Simulation summary

cubic perovskite AgNiF₃ (space group Pm3̄m), transition: Néel; r2SCAN+U fit to orders; Weiss temperature θ from a fit to spin-configuration energies: -325 K; magnon band width W_mag (fit to spin configurations): 78 meV; magnon velocity from energy mapping: 26.9 km s⁻¹
RbLiGe₂S₅ (space group P222₁); r2SCAN+rVV10; density ρ: 3.18 g/cm^3; formation energy with respect to competing phases: 44 meV/atom; cohesive energy per atom: 3.71 eV atom⁻¹